DFT results

formula	space group	theory	V/N [A^3/atom]
ZnAlGeN3	C222, No. 21	r2SCAN	11.0